DFT results

ZnEt2 adsorbed on bare WC(0001), ending in W, associative (non-dissociative) adsorption at 1.14 nm⁻² by r2SCAN+rVV10 (remark: at best metastable, as a reacted form is lower in r2SCAN+rVV10) → min. d(Zn–W), adsorbate Zn to surface W 2.57 Å, min. d(C–W), adsorbate C to surface W 2.77 Å, maximum adsorption-induced Zn–C bond length change 0.072 Å, maximum change in C–C bond length upon adsorption -0.012 Å